Computed values

## Ga2InAlSc2N6 (C2)
SevenNet-l3i5 (machine-learned potential) results
V/N: 10.8 Å^3/atom